Compound, Symmetry, Theory, Remark, E_form [eV/atom], lab value
Ba₂Mg₄PdPt, Pm, HSE06, doubtful: it includes the strain energy of another functional's geometry, -0.6, -
LaCu, P6₃/mmc, optPBE-vdW, -, -0.1, -
Hf₂FeSi, Cmcm, r2SCAN+rVV10, doubtful: it includes the strain energy of another functional's geometry, -0.5, -
rock salt MgS, -, PBEsol, -, -1.5, formation enthalpy -347 kJ/mol (298 K)